With MACE-MPA-0 (machine-learned potential), we obtain for BiLi2RbCl6 (space group #148) a shear modulus (Hill average) of 6.72 GPa, a Young's modulus (Hill average) of 17.41 GPa, an elastic constant C11 of 29.33 GPa, an elastic constant C12 of 10.30 GPa, an elastic constant C13 of 7.63 GPa and an elastic constant C33 of 20.14 GPa.

With DFT (r2SCAN), we obtain for ordered Ba0.5Sr0.5S6 (space group #5) a mean electron effective mass of 1.21 electron masses.

With DFT (PBEsol), we obtain for a Mn dopant on a Zn site in ZnCu6O8 (space group #225) (sublattice concentration 1/4) a density of states within about 0.4 eV of the Fermi level of 0.434 states/eV per atom, a spin polarisation near the Fermi level of -0.55 % and a largest spin moment on one atom of 3.151 μB.

With SevenNet-l3i5 (machine-learned potential), we obtain for the (11-20) facet of Ga3Ba2Si (space group #187) (6.5 Å slab) a surface energy of 0.51 J/m².

Calculations on the (10-11) facet of Sn4AuPt2 (space group #166) (11.3 Å slab) with PET-OMat-S (machine-learned potential) yield a surface energy of 0.59 J/m².

Calculations on Pb substituting for Al in CaPt2AlGe (space group P4/nmm) (10% Pb) with DFT (r2SCAN) yield a density of states within about 0.4 eV of the Fermi level of 0.506 states/eV per atom.

Calculations on Bi substituting for Te (site 1 of 2) in Li2In2STe3 (space group C2) (1 in 12) with DFT (r2SCAN) yield a substitution energy of 1.70 eV.

With hybrid DFT (HSE06), we obtain for neutral antisite Ge on the Si sublattice (next to 3 Ge, 3 Mo, 2 Si and 2 W) in MoWGe2Si2 (space group #38) (36 atoms/cell) a density of states within about 0.4 eV of the Fermi level of 0.091 states/eV per atom.

Calculations on the (100) surface of SrMgPtGa2 (space group Imm2) (6.5 Å film) with MACE-MPA-0 (machine-learned potential) yield a surface energy of 0.83 J/m².

Calculations on the (110) facet of Nb2HfCN2 (space group #107) (4.4 Å slab) with r2SCAN+SOC (remark: doubtful) yield a work function of 2.67 eV.

With PET-MAD-S 1.6 (machine-learned potential), we obtain for Ta4W5Mo (space group P4/mmm) a shear modulus (Hill average) of 70.23 GPa, a Young's modulus (Hill average) of 187.8 GPa, an elastic constant C11 of 279.5 GPa, an elastic constant C12 of 150.9 GPa, an elastic constant C13 of 147.8 GPa and an elastic constant C33 of 273.9 GPa.

Calculations on Cd substituting for Ga in Ba2Mg2Ga (space group P-1) (1 in 6) with PET-MAD-S 1.6 (machine-learned potential) yield a substitution energy of 0.27 eV.

Calculations on a Pd dopant on an Au site in AuPtCa2 (space group #123) (sublattice concentration 1/8) with DFT (r2SCAN) yield a substitution energy of 0.21 eV.

With optB88-vdW, we obtain for I substituting for Se in Co3Sn2Se2 (space group R-3m) (1 in 8) a density of states within about 0.4 eV of the Fermi level of 0.678 states/eV per atom and a spin polarisation near the Fermi level of 6.59 %.

Calculations on TlHg (space group #221) with r2SCAN+SOC yield a density of states within about 0.2 eV of the Fermi level of 0.552 states/eV per atom and a mean Fermi velocity of 10.18 10⁵ m/s.

Calculations on the (11-20) facet of KGeO6I (space group #149) (10.1 Å slab) with DFT (PBEsol) yield an electron affinity of 5.75 eV.

Calculations on neutral antisite Y on the Mg sublattice in Y2MgN (space group #194) (32-atom supercell, elemental reference states) with r2SCAN-L (remark: doubtful: it includes the strain energy of another functional's geometry) yield a formation energy of -0.12 eV.

Calculations on a neutral Fe self-interstitial in PtFeZr2Sb2 (space group #122) (24-atom supercell, elemental reference states) with MACE-MPA-0 (machine-learned potential) yield a formation energy of 1.45 eV.

With DFT (r2SCAN), we obtain for a neutral Hg self-interstitial in Zn2HgSeTe2 (space group #1) (24-atom supercell, elemental reference states) a formation energy of 1.95 eV.

With DFT (PBEsol), we obtain for the (100) facet of CuAg4 (space group #87) (9.5 Å slab) a work function of 4.21 eV.

With hybrid DFT (HSE06), we obtain for BiSb5Te8 (space group #71) a calculated band gap of 0.00 eV.

Calculations on the (010) facet of GaZn3Cu (space group #63) (11.5 Å slab) with hybrid DFT (HSE06) yield a work function of 4.00 eV.

Calculations on Si5C (space group #36) with DFT (r2SCAN) yield a density of states within about 0.4 eV of the Fermi level of 0.065 states/eV per atom.

Calculations on the (110) surface of Ti3CuZn2 (space group P4/mmm) (5.9 Å film) with r2SCAN+D3(BJ) yield a work function of 3.91 eV.

With hybrid DFT (HSE06), we obtain for La2Pt6Ga (space group C2/m) (remark: doubtful: it includes the strain energy of another functional's geometry) a formation energy of -1.12 eV per atom.

Calculations on neutral antisite Ta on the Li sublattice in AlCoTaLi (space group #216) (32-atom supercell, elemental reference states) with MACE-MPA-0 (machine-learned potential) yield a formation energy of 1.16 eV.

With DFT (r2SCAN), we obtain for In2GaAl3P6 (space group Pm) a calculated widest gap near the Fermi level of 1.828 eV and a calculated gap between filled and empty levels of 1.828 eV.

With hybrid DFT (HSE06), we obtain for a Li dopant on a Cu site (6-fold site) in FeCuSb (space group #166) (sublattice concentration 1/8) (remark: doubtful: it includes the strain energy of another functional's geometry) a substitution energy of -0.71 eV.

With HSE06+D3(BJ), we obtain for SiSbTe3 (space group #148) a median energy of the optical transitions of 2.952 eV.

Calculations on Ga4Nb2Ti (space group #139) with hybrid DFT (HSE06) yield a calculated band gap of 0.00 eV.

With DFT (r2SCAN), we obtain for MoNaCl6 (space group #148) a lattice constant a of 6.315 Å and a lattice constant c of 17.46 Å.

Calculations on Mg2SeI2 (space group #164) with HSE06+D3 yield a lattice constant a of 4.003 Å, a lattice constant c of 10.28 Å, a density of 4.440 g/cm³, a mean distance to the nearest neighbour of 2.815 Å and a mean spacing of the layers of 10.28 Å.